Sr6GeN2 (C2/m) was studied in DFT-PBEsol, where its B0 equals 32 GPa.